Computed values

Compound & Symmetry & System & Functional & Remark & Result \\
\hline
ScPt2Zn3 & P6/mmm & Ta substituting for Sc, 1 in 6 & GGA-PBEsol & - & substitutional energy 1.86 eV \\
Pd3Ni5Ge4 (palladium nickel germanide) & Pm, No. 6 & zinc-for-palladium substitution (Zn_Pd) (site 1 of 3), substituted fraction x = 1/6 & GGA-PBEsol & - & density of states within about 0.4 eV of the Fermi energy 0.472 states/eV per atom \\
Tl2HgSe2 (thallium mercury selenide) & P2_1/c, No. 14 & neutral selenium-on-mercury antisite defect (Se_Hg), 30-atom host supercell, chemical potentials taken from the elemental phases & HSE06 & doubtful: it includes the strain energy of another functional's geometry & defect formation enthalpy ΔHf 1.99 eV \\
Cs2PbCrCl6 (cesium lead chromium chloride) & I4/m, No. 87 & gold-for-lead substitution (Au_Pb), substituted fraction x = 1/4 & r²SCAN & doubtful: it includes the strain energy of another functional's geometry & substitutional energy 1.76 eV \\